Crystal; Case; Functional; Si–Cl separation at the saddle point for the bond that forms [Å]; Sn–H separation at the saddle point for the bond that forms [Å]; Si–H separation at the saddle point for the bond that breaks [Å]; Sn–Cl separation at the saddle point for the bond that breaks [Å]; Minimum possible magnitude of the transition state's imaginary frequency [cm^-1]; ΔE_ZPE of the transition state with respect to the isolated reactants [eV]
Si(100)-(2×1):H with one H per dimer atom; reaction Si-H* + SnCl4 → Si-Cl* + SnHCl3, cell footprint 1.18 nm²; r²SCAN+rVV10; 2.62; 1.87; 1.69; 2.57; 125; -0.02